{"formula": "nickel titanium oxide (NiTi₂O₅)", "sg": "Cmcm", "case": "(001) surface, 14.8 Å slab", "xc": "LDA+U", "largest atomic spin magnetic moment [Bohr magnetons]": 1.704}
{"formula": "scandium selenide (ScSe₅)", "sg": "Cmcm", "case": "2D form, layer number N = 1", "xc": "HSE06+D3(BJ)", "calculated energy band gap [eV]": 0.00}
{"formula": "cobalt aluminum silicide (Co₃Al₂Si)", "sg": "P4/mmm", "case": "Sn on the Al site (SnAl), substituted fraction x = 1/8", "xc": "DFT-r2SCAN", "cell length a [Å]": 2.822, "lattice constant c [Å]": 8.565, "average of the 14 shortest interatomic distances from the doping site [Å]": 2.675, "ΔV/V (per-atom volumes) [%]": 3.066}
{"formula": "magnesium mercury zinc telluride (MgHgZn₂Te₄)", "sg": "R3m", "case": "Al on the Zn site (AlZn) (site 2 of 2), substituted fraction x = 1/8", "xc": "DFT-r2SCAN", "remark": "doubtful", "calculated largest eigenvalue gap in the neighborhood of the Fermi level [eV]": 0.810}
{"formula": "Ga₃AlP₂As₂", "sg": "P-4m2", "case": "Te on the As site (TeAs), substituted fraction x = 1/8", "xc": "r2SCAN+D3(BJ)-ATM", "calculated largest eigenvalue gap in the neighborhood of the Fermi level [eV]": 1.510, "calculated occupied-unoccupied gap [eV]": 0.000}
{"formula": "Hf₄Zr₃C₃N₄", "sg": "Cm", "case": "B on the C site (BC) (site 2 of 3), substituted fraction x = 1/9", "xc": "SOGGA11", "DOS within ~0.4 eV of E_F [states/eV per atom]": 0.236}
{"formula": "potassium platinum fluoride (KPtF₆)", "sg": "R-3", "case": "(11-20) surface, 3.7 Å slab", "xc": "N12", "DOS within ~0.2 eV of E_F [states/eV per atom]": 1.753}
{"formula": "Pt₃TeSSe₄", "sg": "P3m1", "case": "neutral antisite Te on the Se sublattice (TeSe) (site 4 of 4), 36-atom simulation cell", "xc": "vdW-DF-cx", "DOS within ~0.4 eV of E_F [states/eV per atom]": 0.284}
{"formula": "Ta₄Ru₅Zn intermetallic", "sg": "P4/mmm", "xc": "DFT-r2SCAN", "cell length a [Å]": 3.158, "lattice constant c [Å]": 15.31, "density [g/cm^3]": 14.08, "mean distance to the closest neighbouring atom [Å]": 2.684, "minimum atomic pair distance r_min [Å]": 2.632}
{"formula": "Ag2Bi2O2SSe", "sg": "P4mm", "case": "P substituting for S, 1 in 4", "xc": "r2SCAN+D3(BJ)-ATM", "ΔE_sub [eV]": 1.99}
{"formula": "Zr₄PtCu intermetallic", "sg": "P4/mmm", "xc": "EAM (force field)", "elastic constant C44 [GPa]": 61.46, "VRH Poisson's ratio": 0.369, "v_L (polycrystal) [km s⁻¹]": 4.318, "v_t (polycrystal) [km s⁻¹]": 1.968, "Debye temperature Θ_D from the average sound velocity [K]": 244.5}
{"formula": "Bi4Se7S", "sg": "Cm", "xc": "rev-vdW-DF2", "reciprocal of the direction-averaged inverse hole effective mass [m0]": 0.233, "enthalpy of mixing ΔH_mix from the C2/m end members BiSe₂ and BiS₂ [meV/atom]": 2.462}
{"formula": "Sn₃GeO₈(010)", "sg": "Immm", "case": "9.9 Å slab", "xc": "DFT-PBEsol", "surface energy per unit area [J/m2]": 1.15}
{"formula": "cesium bromide (CsBr₃)", "sg": "Pnma", "case": "(010) surface, 13.1 Å slab", "xc": "HISS+SOC", "calculated energy band gap [eV]": 3.69}
{"formula": "strontium platinum silicide (Sr₂Pt₄Si₃)", "sg": "I-4m2", "case": "(100) surface, 8.3 Å slab", "xc": "WC", "DOS within ~0.2 eV of E_F [states/eV per atom]": 0.547}
{"formula": "Pt3SeS5", "sg": "Cm", "case": "sheet, 2 layers", "xc": "rev-vdW-DF2", "reciprocal of the direction-averaged inverse hole effective mass [m0]": 0.740}
{"formula": "SrRu2SiP", "sg": "I4mm", "xc": "DFT-PBEsol", "incompressibility [GPa]": 95}
{"formula": "Ta₂W₅ intermetallic", "sg": "R-3m", "case": "(0001) surface, 19.3 Å slab", "xc": "DFT-HSE06", "calculated energy band gap [eV]": 0.00}
{"formula": "calcium titanium fluoride (CaTiF₆)", "sg": "C2/m", "case": "(100) surface, 12.3 Å slab", "xc": "HSEsol", "ionisation energy [eV]": 10.87}
{"formula": "zirconium nickel silicide (Zr₃Ni₂Si₄)", "sg": "C2/m", "case": "(110) surface, 10.8 Å slab", "xc": "r2SCAN+rVV10", "surface energy per unit area [J/m2]": 2.17}
{"formula": "platinum palladium aluminum silicide (PtPd₃Al₃Si)", "sg": "R3", "case": "Ni on the Pt site (NiPt), substituted fraction x = 1/4", "xc": "MACE-MPA-0 (machine-learned potential)", "ΔE_sub [eV]": 0.93}
{"formula": "MgCdTe2", "sg": "Cm", "xc": "DFT-r2SCAN", "formation energy from the elements [eV per atom]": -0.81}
{"formula": "calcium tantalum oxide (Ca₂Ta₂O₇)", "sg": "C2/m", "case": "Mo on the Ta site (MoTa), substituted fraction x = 1/6", "xc": "DFT-r2SCAN", "ΔE_sub [eV]": 3.65}
{"formula": "Pt₂CuAl intermetallic", "sg": "I4/mmm", "case": "(100) surface, 9.9 Å slab", "xc": "DFT-PBEsol", "DOS within ~0.2 eV of E_F [states/eV per atom]": 0.372}